Calculated properties

tetragonal ordered Hf₀.₅Zr₀.₅GeO₄ (space group I4̄, tetragonal), biaxial ε∥ = +2%, (001) plane / PBE / direction-averaged in-plane stress σip (positive for tension): 8.353 GPa
rhombohedral LiInTe₂ (lithium indium ditelluride) (space group R3m, rhombohedral), biaxial ε∥ = +1%, (0001) plane / PET-OMat-S+D3(BJ) (machine-learned potential) / volume: 32 Å3/atom
Li2PbSb2O7 (space group I4/mmm) / MACE-MPA-0 (machine-learned potential) / volume: 12 Å3/atom
beta-indium(II) selenide, biaxial ε∥ = +1.6%, (0001) plane / LDA / lowest zone-center optical phonon frequency (negative if imaginary): 17.97 1/cm
trigonal ordered CuIn₀.₅Al₀.₅O₂ (space group P3̄m1, trigonal) / HSE06 / calculated Eg: 1.9 eV
hexagonal YRu₃Al₂ (space group P6/mmm, hexagonal) / PBEsol / volume: 17 Å3/atom
trigonal ordered HgSe₀.₅Te₀.₅ (space group P3m1, trigonal) / PET-MAD-S 1.6 (machine-learned potential) / volume: 33 Å3/atom
orthorhombic Na₅LiS₆ (space group Amm2, orthorhombic) / WC / directionally averaged hole effective mass (harmonic mean): 0.938 m_0
tetragonal ordered Hf₀.₇₅Ti₀.₂₅C (space group P4/mmm, tetragonal) / PBE / volume: 12 Å3/atom
trigonal Co₂NiSi₆ (space group P3̄m1, trigonal) / PBEsol / lowest zone-center optical phonon frequency (negative if imaginary): 98.79 1/cm
CoAlNi (space group P3m1) / MACE-MPA-0 (machine-learned potential) / incompressibility: 157 GPa
tetragonal Cu₂OSe (space group P4̄m2, tetragonal), +1.6% (001) biaxial strain, out-of-plane dimension fixed / PET-OMat-S (machine-learned potential) / strain energy Es: 4.187 meV per atom / direction-averaged in-plane stress σip (positive for tension): 2.655 GPa
monoclinic ZrHfCN (space group Cm, monoclinic), biaxial ε∥ = +2%, (010) plane / PBEsol / D(E) averaged from about 0.2 eV below to about 0.2 eV above EF: 0.256 states/eV per atom
orthorhombic ordered Hf₀.₇₅Zr₀.₂₅Se₂ (space group Immm, orthorhombic) / MACE-MPA-0 (machine-learned potential) (remark: without LO-TO splitting) / highest Γ-point phonon frequency: 209 1/cm
hexagonal TaWCrN₃ (space group P6̄, hexagonal) / MACE-MPA-0 (machine-learned potential) (remark: without LO-TO splitting) / highest Γ-point phonon frequency: 585 1/cm
Ru3Pt (space group Immm) / PBEsol / ΔEf: 0.4 eV atom⁻¹
orthorhombic SrPbZr₂O₆ (space group Pmm2, orthorhombic), constrained to the SrPbTi₂O₆ lattice / PBE / directionally averaged hole effective mass (harmonic mean): 2.012 m_0
monoclinic GeHf₅N₈ (space group Pm, monoclinic) / HSE06@PBE / calculated min. direct gap: 2.461 eV
tetragonal Pt₂NBr (space group P4̄m2, tetragonal) / PBEsol (remark: doubtful) / unit-cell parameter c: 6.690 Å / average of the 4 shortest interatomic distances from the Br site: 2.576 Å
α-tungstia (space group P4/nmm, tetragonal), +0.75% uniaxial strain parallel to [001] / PBEsol / lattice parameter along the a axis: 5.331 Å / unit-cell parameter c: 3.943 Å / density ρ: 6.872 g cm⁻³ / average nearest-neighbor distance: 1.835 Å / min. O–1NN distance: 1.769 Å / longest O bond length in the first coordination shell: 1.901 Å [observed: unstrained WO3 (P21/c): density 7.16 g/cm³; unstrained WO3 (α (tetragonal), P4/nmm): a = 5.25, c = 3.915 Å (phase stable 720 to 900 C)]
pyrite-type PtSb2 (space group Pa-3) / r2SCAN (remark: doubtful) / D(E) averaged from about 0.4 eV below to about 0.4 eV above EF: 0.127 states/eV per atom
monoclinic ordered NbAs₀.₅P₀.₅ (space group Cc, monoclinic) / r2SCAN / volume: 17 Å3/atom
CsAgF3 perovskite (space group I4/mcm), +4.5% biaxial strain in the (001) plane / r2SCAN / D(E) averaged from about 0.2 eV below to about 0.2 eV above EF: 0.201 states/eV per atom / strain energy Es: 8.880 meV per atom / direction-averaged in-plane stress σip (positive for tension): 1.899 GPa
monoclinic ordered Sn₀.₅Ge₀.₅Sb₂Te₄ (space group Cm, monoclinic), biaxial ε∥ = +1.2%, (001) plane / PBEsol / longest Sn bond length in the first coordination shell: 3.380 Å / out-of-plane strain normal to (001): -0.766 %
trigonal Cd₃SeTe₂ (space group P3m1, trigonal), -2.4% uniaxial strain parallel to [0001] / LDA / lowest zone-center optical phonon frequency (negative if imaginary): 28.25 1/cm
Ti3Co3GeSi2 (space group P-62m) / SevenNet-l3i5 (machine-learned potential) / ΔEf: -0.8 eV atom⁻¹
ScNbSi4 (space group I4/mmm) / PBEsol / calculated Eg: 0.0 eV
MnFe2PtGe2 (space group P3m1) / PBEsol / volume: 13 Å3/atom
Ba2PbHfO6 (space group P4/mmm) / r2SCAN (remark: doubtful) / electron effective mass m*: 0.33 m_0
antiferroelectric lead(II) zirconate / PBEsol / ΔEf: -2.6 eV atom⁻¹
monoclinic LaYNb₂O₈ (space group C2, monoclinic), +6.75% shear, axes [100] and [010] / PBEsol / average nearest-neighbor distance: 1.958 Å / min. O–1NN distance: 1.844 Å / longest O bond length in the first coordination shell: 1.933 Å
A15 trichromium silicide, biaxial ε∥ = +1%, (110) plane / SCAN / calculated Eg: 0.0 eV [observed: unstrained Cr3Si (A15, Pm-3n): band gap 0 eV (metallic, no gap)]